{"formula": "AlN(10-10), with one OH on each top Al and one H on each top N", "case": "N atom (in C8H25HfN4; bonded to H, 2 C and Hf) of reacted Hf(NMe2)4 (split into C6H18HfN3 (on O) and C2H7N (with H from the slab, with no bond to the surface)), coverage 1.08 per nm²", "xc": "r2SCAN+rVV10", "remark": "the surface is metastable, as it has a lower form; other products may be lower", "internuclear distance of the nitrogen-hydrogen bond [angstrom]": 1.02, "internuclear distance of the nitrogen-carbon bond [angstrom]": 1.47, "internuclear distance of the nitrogen-hafnium bond [angstrom]": 2.61, "height relative to the topmost heavy atom of the surface before adsorption [angstrom]": 1.9}
{"formula": "titanium disilicide", "sg": "Fddd", "case": "stoichiometric compound, lattice parameters in the order a < b < c", "xc": "r2SCAN + transition-state theory with r2SCAN vibrations", "remark": "this method missed its lab check on diffusion in compounds; leaves out a mechanism that could be faster; a lower path may exist", "frequency factor D0 for net transport of titanium along c, as distinct from tracer diffusion [cm²/s]": 9}
{"formula": "amorphous GeS2", "case": "reaction Ge-S + HBr → Ge-Br + H-S of one molecule with one Ge-S bond, at one 2.21 Å bond picked as typical, with the attacked Ge bonded to 4 S, and the leaving S to 2 Ge at an angle of 98° to the bond", "xc": "r2SCAN+rVV10", "remark": "a learned potential made the glass; leaves out any barrier to the bond's final parting", "change in zero-point energy from the isolated gas molecule and empty glass to the transition state [eV]": 0.02}
{"formula": "TiAlN2", "sg": "I41/amd", "case": "V_N–I complex, I, neighbours: 3×Al, 3×Ti, 10×N", "xc": "DFT-r2SCAN", "d_min(I-Al) [angstrom]": 2.35, "d_min(I-Ti) [angstrom]": 2.41, "d_min(I-N) [angstrom]": 2.86, "I–vacancy distance (vacancy on the nearest ideal N site) [angstrom]": 0.02}
{"formula": "CaF2", "sg": "Fm-3m", "case": "Au migration by the interstitial mechanism, path: the lowest for long-range travel, charge +1", "xc": "DFT-PBEsol", "remark": "not checked against measurements", "migration barrier [eV]": 0.86, "volume of migration, defined as +∂Em/∂p [Å³]": 9.3, "rate of change of the diffusion barrier with equibiaxial tensile strain in the (001) plane, lowest value over orientations [meV/%]": -96, "highest slope of migration energy vs. tensile biaxial strain in the (001) plane among hop orientations [meV/%]": -24, "min. dE_m/dε over orientations (uniaxial stress ∥ [110], tensile ε > 0) [meV/%]": -83, "maximum strain derivative of the migration barrier over orientations, uniaxial stress along [110] (tensile strain positive) [meV/%]": 71}
{"formula": "monoclinic hafnium oxide", "sg": "P21/c", "case": "(Al_Hf–Cu_i) defect complex, charge +3, spin 1/2, about C1 symmetry, nucleus: O with 1 Al at 2.03 Å, 3 Hf at 2.22 to 2.70 Å and 1 Cu at 2.36 Å, 2.47 Å from the atom with the most spin", "xc": "r2SCAN on HSE06 geometries", "e²qQ/h for ¹⁷O [MHz]": -1.77, "atomic spin population (Voronoi partitioning) [electrons]": 0.115}
{"formula": "cyclo-CCH2CH2CCHCH2CHCH adsorbed on Ir(100)", "xc": "rev-vdW-DF2", "net charge of the adsorbed species by Bader analysis [e]": -0.48, "Δφ on adsorption at 1.19 nm² per adsorbate [eV]": -1.21, "upper end of the adsorbate's harmonic vibrational spectrum [1/cm]": 3020}
{"formula": "volume diffusion of Sc in fcc Rh", "xc": "DFT-PBEsol", "remark": "the same calculation in r2SCAN missed its lab check", "sum of migration energy and any defect formation energy [eV]": 3.85}